DFT results

lanthanum- and potassium-codoped perovskite CaTiO3, 1 La and 1 K for Ca per 8 formula units, lowest arrangement found, stress-free, space group R3, pseudocubic axes a ≤ b ≤ c | PBEsol on r²SCAN+rVV10 geometries (remark: not checked against measurements) | mean Z*aa(Ca): 2.54 e | ⟨Z*bb⟩ of Ca: 2.54 e | average c-axis Born charge of calcium: 2.54 e | mean Z*aa(La): 4.14 e | ⟨Z*bb⟩ of La: 4.14 e | average c-axis Born charge of lanthanum: 4.14 e